Computed values

formula & space group & method & remark & net magnetization [Bohr magnetons per atom] \\
\hline
B$_{4}$MnTa & Pmmm & r²SCAN & - & 0.00 \\
MnTe$_{2}$Zn & R3m & LDA & not the ground state & 1.20 \\